Crystal & Space group & Case & Functional & Remark & Result \\
\hline
Ag4Sn2Se5 & R-3m & (10-11)-oriented surface, 3.6 Å film & BLYP & - & electron work function 5.0 eV \\
Sc4TiO4Se4 & C2/m & (100)-oriented surface, 13.1 Å film & DFT-HSE06 & - & ionization energy 4.1 eV \\
TiN (titanium(III) nitride) & Pm-3m & - & DFT-r2SCAN & - & DOS near EF (about ±0.4 eV) 0.807 states/eV per atom \\
HfZr3NbN5 & I4mm & (110)-oriented surface, 9.0 Å film & DFT (LDA) & doubtful: the cells may differ in a second way, such as a distortion that only some of them made, so their differences needn't come from the stated change & DOS near EF (about ±0.2 eV) 0.276 states/eV per atom \\